## AlSe₃SrTeTl (Aem2, No. 39)
mTASK results
remark: doubtful
hole mass (harmonic mean over directions): 1.752 m_e

## BaSr4N2O2 (C2/m)
HSE06 results
remark: doubtful
hole mass (harmonic mean over directions): 1.857 m_e

## AuGaS₄Sn (I4̄, No. 82)
r2SCAN+SOC results
hole mass (harmonic mean over directions): 0.534 m_e

## IrNaO₆Rb₂ (Fm3̄m, No. 225)
MS0 results
remark: doubtful
hole mass (harmonic mean over directions): 3.186 m_e

## Ga₇InS₂Se₆ (P3m1, No. 156)
r2SCAN+D3(BJ) results
hole mass (harmonic mean over directions): 0.364 m_e

## ordered MgS₀.₂Se₀.₈ (Immm, No. 71)
r2SCAN results
hole mass (harmonic mean over directions): 0.599 m_e
shear modulus (Hill average): 48.72 GPa
Young's modulus (Hill average): 118.5 GPa
Poisson's ratio (Hill average): 0.216
longitudinal speed of sound in a polycrystal: 5.844 km/s

## BaO₃Pd (R3̄, No. 148)
PBEsol results
remark: doubtful: two programs disagree under PBEsol
hole mass (harmonic mean over directions): 3.199 m_e

## Na₂RbSc₃Te₆ (Cm, No. 8)
r2SCAN results
hole mass (harmonic mean over directions): 0.335 m_e

## K2IBr3 (C2/m)
mBEEF results
remark: doubtful
hole mass (harmonic mean over directions): 3.303 m_e

## La₃S₆Sc (P3m1, No. 156)
r2SCAN results
hole mass (harmonic mean over directions): 0.623 m_e

## ordered Sn₀.₅Ge₂.₅N₄ (F4̄3m, No. 216)
r2SCAN results
hole mass (harmonic mean over directions): 0.933 m_e

## Mg₂PRb₂Sb (P4mm, No. 99)
BLYP results
remark: doubtful
hole mass (harmonic mean over directions): 0.587 m_e

## CsAgF2 (R-3m)
r2SCAN results
remark: doubtful
hole mass (harmonic mean over directions): 4.587 m_e

## HfMn₂O₆ (P3̄1m, No. 162)
HSE06 results
remark: not the ground state
hole mass (harmonic mean over directions): 1.629 m_e
largest spin moment on one atom: 2.708 μB

## AlGa₂In₃P₆ (C222, No. 21)
mBEEF results
hole mass (harmonic mean over directions): 0.245 m_e

## CaKSb (P4/nmm, No. 129)
WC results
remark: doubtful
hole mass (harmonic mean over directions): 2.231 m_e

## CdHgTe₄Zn₂ (P3m1, No. 156)
LDA results
hole mass (harmonic mean over directions): 0.111 m_e

## AsB₆P₃Sb₂ (P1, No. 1)
r2SCAN+D3(BJ)-ATM results
hole mass (harmonic mean over directions): 0.253 m_e

## TlZrS2Cl (P21/m)
PBEsol results
remark: doubtful
hole mass (harmonic mean over directions): 0.617 m_e

## CsLiI2 (Immm)
r2SCAN+D3(BJ)-ATM results
remark: doubtful
hole mass (harmonic mean over directions): 1.014 m_e

## S₄Se₆Sn₃Zr₂ (P3m1, No. 156)
BEEF-vdW results
hole mass (harmonic mean over directions): 0.288 m_e

## CaO₅Ti₂ (C2, No. 5)
r2SCAN results
hole mass (harmonic mean over directions): 5.311 m_e

## CuLaO₂ (P6₃/mmc, No. 194)
OFR2 results
remark: doubtful
hole mass (harmonic mean over directions): 2.021 m_e

## HfO₆Pd₂ (P3̄1m, No. 162)
AK13 results
remark: doubtful
hole mass (harmonic mean over directions): 1.585 m_e

## Al₂N₄ScY (P2/m, No. 10)
WC results
hole mass (harmonic mean over directions): 0.452 m_e

## CuNa₂PS₄ (I4̄, No. 82)
LDA results
remark: doubtful
hole mass (harmonic mean over directions): 1.589 m_e

## AuLaOS (Cmme, No. 67)
r2SCAN results
hole mass (harmonic mean over directions): 0.337 m_e
shear modulus (Hill average): 34.17 GPa
Young's modulus (Hill average): 90.23 GPa
Poisson's ratio (Hill average): 0.320
longitudinal speed of sound in a polycrystal: 3.975 km/s

## BaCaSe₄Sr₂ (P2/m, No. 10)
rev-vdW-DF2 results
hole mass (harmonic mean over directions): 0.398 m_e
shear modulus (Hill average): 28.42 GPa
Young's modulus (Hill average): 69.97 GPa
Poisson's ratio (Hill average): 0.231
longitudinal speed of sound in a polycrystal: 4.288 km/s

## C₂CsKPd (P3m1, No. 156)
r2SCAN results
remark: doubtful
hole mass (harmonic mean over directions): 0.644 m_e

## Be₂Li₃NaSTe₃ (Cm, No. 8)
r2SCAN results
remark: doubtful
hole mass (harmonic mean over directions): 0.575 m_e

## Bi₂O₇Sn₂ (C2/m, No. 12)
r2SCAN+D3(BJ)-ATM results
hole mass (harmonic mean over directions): 1.615 m_e

## Ba2Ca3Bi2O2 (P-4m2)
PBEsol results
hole mass (harmonic mean over directions): 0.191 m_e
highest zone-centre vibration of the computed cell: 420.2 cm⁻¹